Calculated properties

According to HSE06 on r²SCAN geometries, a Ga atom (bonded to 4 O; 2.47 Å from the defect) at interstitial H (charge -1; as a hydroxyl; nearest metals Ga at 2.5 Å, Ga at 2.5 Å, Zn at 2.6 Å, Zn at 3.0 Å and In at 3.3 Å) in amorphous InGaZnO₄ (remark: such values missed their lab check; a learned potential made the glass; it may ionize in a larger cell; metals trap two of the electrons, and in HSE06 such forms are almost never as stable as charge +1; includes a lasting rearrangement of the glass; the sign means little, as η is near 1) has a quadrupole coupling C_Q of ⁷¹Ga of -27.2 MHz.
According to transition-state theory on optB88-vdW//r²SCAN+rVV10, bis(diethylamino)silane adsorbed on a full inhibitor layer of (dimethylamino)trimethylsilane (bound by SiMe3(NMe2) → SiC5H14N* + ½ H2; 1.9 per nm²), less one molecule per cell, on Ru (0001), bare (1.57 nm² surface unit cell) (remark: not checked against measurements; the inhibitors move aside, over an unknown barrier; with estimated vibrations) has a Arrhenius activation energy of molecular desorption (250 °C) of 3.43 eV, a log10 of the rate constant of molecular desorption in s⁻¹ (150 °C) of -20.3, a log10 of the rate constant of molecular desorption in s⁻¹ (250 °C) of -12.5 and a log10 of the rate constant of molecular desorption in s⁻¹ (350 °C) of -7.2.
According to GGA-PBEsol, the band of the Ru-C stretch of CH bonded to two C and Ru (one mode per cell) at the reacting site after the step O-H* + RuCp2 → O-Ru(C5H5)* + CpH on α-cristobalite SiO2(101) with 4.9 single silanols per nm² (1.6 nm² cell) (remark: not checked against measurements; the product may have lower forms; less sure, as it couples to atoms that were held) has an infrared intensity (per cell, field normal to the surface) of 0.2 km/mol.
According to r²SCAN, a nearest-neighbor N_O–Hᵢ pair in sapphire (alumina) (charge 0, C1 symmetry, local vibrational mode: the 3rd highest of 3, a bend or wag of H across its bond to N) has a harmonic wavenumber of 982 cm-1 and a harmonic wavenumber (¹⁵N in place of ¹⁴N at the defect's N) of 973 cm-1.